Simulation summary

ZnSiAs$_2$ (No. 160), at 6 GPa
functional: HSE12
lowest optical phonon frequency at Γ (imaginary shown as negative): 59.35 cm⁻¹

nickel rhenium oxide NiRe$_2$O$_8$ (No. 164), +2% biaxial strain in the (0001) plane
functional: LDA+U
largest local spin magnetic moment μ$_{spin}$: 1.789 Bohr magnetons
energy relative to the unstrained structure: 3.705 meV per atom
⟨σ$_∥$⟩ (tension positive): 2.001 GPa

Ta$_3$Nb$_3$As$_3$Sb$_2$P (No. 5), -2.25% biaxial strain in the (001) plane
functional: DFT (r2SCAN)
energy relative to the unstrained structure: 23.49 meV per atom
⟨σ$_∥$⟩ (tension positive): -9.516 GPa

GaAlB2As3P (Pm)
functional: HLE17
m$_e$*: 0.15 m0

zirconium platinum aluminum antimonide Zr$_2$Pt$_2$AlSb (No. 122)
functional: hybrid DFT (HSE06)
calculated density: 9.680 g/cm³
average nearest-neighbor distance: 2.675 Å
length of lattice vector a: 6.278 Å
unit cell dimension c: 12.56 Å
mean distance between the platinum site and the 8 closest atoms: 2.719 Å

Al$_3$SbSe$_2$ (No. 71), at 0.5 GPa
functional: hybrid DFT (HSE06)
theoretical bandgap: 0.0 eV

La2RhC (Immm)
functional: MACE-MPA-0 (machine-learned potential)
formation energy from the elements: -0.3 eV/atom

calcium zinc oxide Ca$_4$ZnO$_5$ (No. 79)
functional: HISS
remark: without LO-TO splitting
highest phonon wavenumber at q = 0 (without LO–TO splitting): 473 cm⁻¹

MnLi5 (Cmmm), on the lattice of MnPt5
functional: r2SCAN+rVV10
DOS near E$_F$ (about ±0.2 eV): 0.477 states/eV per atom
degree of spin polarisation around E$_F$: -24.08 %
largest local spin magnetic moment μ$_{spin}$: 4.391 Bohr magnetons

PtAgZn$_2$ intermetallic (No. 225)
functional: DFT-PBEsol
bulk modulus B: 156 GPa

L11 PdAg
functional: hybrid DFT (HSE06)
DOS near E$_F$ (about ±0.4 eV): 0.341 states/eV per atom

Sn2Ge2SSe3 (R3m)
functional: DFT-PBEsol
theoretical direct band gap: 0.383 eV

Nb$_2$Pt intermetallic (No. 140), +1.6% biaxial strain in the (001) plane, other dimensions held
functional: DFT (LDA)
DOS near E$_F$ (about ±0.2 eV): 0.991 states/eV per atom

Zn3PtGa4 (P4/mmm)
functional: PET-OMat-S (machine-learned potential)
lowest optical phonon frequency at Γ (imaginary shown as negative): -29.66 cm⁻¹

HfSSe (No. 164)
functional: r2SCANh
theoretical bandgap: 1.5 eV

CaAgLaGa intermetallic (No. 216)
functional: PET-OMat-S (machine-learned potential)
mean atomic volume: 26 A^3/atom

ordered AlP$_{0.75}$Sb$_{0.25}$ (No. 38), -1.2% uniaxial strain along [100]
functional: WC
remark: doubtful: the gap is so narrow that the bands may be crossed or inverted
theoretical direct band gap: 0.283 eV

In$_2$AlPSb$_2$ (No. 8)
functional: PET-OMat-S (machine-learned potential)
formation energy from the elements: -0.2 eV/atom

ZnRuGa intermetallic (No. 63)
functional: optB88-vdW
theoretical bandgap: 0.0 eV

yttrium silver silicide YAg$_2$Si$_2$ (No. 139)
functional: DFT-PBEsol
formation energy from the elements: -0.5 eV/atom

VRu$_2$ intermetallic (No. 71), -0.8% biaxial strain in the (100) plane
functional: MS2
DOS near E$_F$ (about ±0.2 eV): 1.290 states/eV per atom
average Fermi velocity: 3.448 10⁵ m/s

Cd2Ge2P3Sb (C2)
functional: r2SCAN+rVV10
mean atomic volume: 24 A^3/atom

SrMgAg intermetallic (No. 139)
functional: DFT (r2SCAN)
calculated density: 4.254 g/cm³
average nearest-neighbor distance: 3.066 Å
length of lattice vector a: 4.612 Å
unit cell dimension c: 16.14 Å
mean distance between the strontium site and the 9 closest atoms: 3.520 Å

ordered Sn$_{0.2}$Si$_{0.3}$Ge$_{0.5}$ (No. 160), +0.75% shear strain between [0001] and [1-100]
functional: r2SCANh
theoretical direct band gap: 0.497 eV
energy relative to the unstrained structure: 0.197 meV per atom
shear stress component: 0.349 GPa

In2Ga2S3Se (R3m), +1% biaxial strain in the (0001) plane
functional: r2SCAN0
theoretical bandgap: 2.4 eV

Ga2AlBP4 (P3m1), +3% biaxial strain in the (10-10) plane
functional: WC
lowest optical phonon frequency at Γ (imaginary shown as negative): 68.71 cm⁻¹

ErMnCo$_4$ intermetallic (No. 216)
functional: DFT (r2SCAN)
total magnetic moment per atom: 2.2 μ_B/atom

InAl3N3As (R3m), +0.75% biaxial strain in the (0001) plane
functional: DFT (LDA)
DOS near E$_F$ (about ±0.2 eV): 0.149 states/eV per atom
energy relative to the unstrained structure: 0.968 meV per atom
⟨σ$_∥$⟩ (tension positive): 1.362 GPa

BaSrTe2 (R-3m), +1.5% uniaxial strain along [11-20]
functional: SG4
lowest optical phonon frequency at Γ (imaginary shown as negative): 79.81 cm⁻¹

yttrium boride Y$_5$B (No. 166)
functional: DFT-PBEsol
C$_{44}$: 19.55 GPa
Poisson's ratio ν$_H$ in the Hill approximation: 0.361
v$_L$ (polycrystal): 3.619 km s⁻¹
transverse sound velocity v$_t$ of the polycrystalline aggregate: 1.689 km s⁻¹
θ$_D$ from the mean sound velocity: 188.0 K

Sn$_2$GePb$_5$ (No. 35), +2% biaxial strain in the (001) plane
functional: MS-PBEl
theoretical bandgap: 0.0 eV

zinc molybdenum oxide Zn$_2$MoO$_5$ (No. 5), at 6 GPa
functional: DFT (r2SCAN)
lowest optical phonon frequency at Γ (imaginary shown as negative): 118.1 cm⁻¹